DFT results

Y2Mn3FeAl4C2 in Fmmm by DFT-PBEsol => avg. distance from Fe to its 2 NNs 1.924 Å